DFT results

monoclinic ZrHf3S4Se4 (Pm), ultrathin sheet, 2 layers by HSE06 → calculated electronic band gap 1.27 eV
orthorhombic Ti3W3Zr2Si8 (Pmm2) by PBEsol → calculated electronic band gap 0.00 eV
monoclinic PbCdO2 (P2_1/m), (010)-oriented surface, 8.0 Å film by HSE06@PBE → calculated electronic band gap 3.14 eV
CsI, (001)-oriented film, about 8 Å thick, with K for the outermost Cs by HSE03 → calculated electronic band gap 4.50 eV
monoclinic YLaO3 (C2/m), (001)-oriented surface, 11.4 Å film by HSE06 → calculated electronic band gap 4.70 eV
orthorhombic NiFeB2 (Amm2), (110)-oriented surface, 6.2 Å film by PBEsol → calculated electronic band gap 0.00 eV
monoclinic Te2GeO6 (P2_1/c) by HSE06 → calculated electronic band gap 5.08 eV
trigonal Mg3HgS3Se (P3m1), (11-20)-oriented surface, 10.3 Å film by WC → calculated electronic band gap 2.02 eV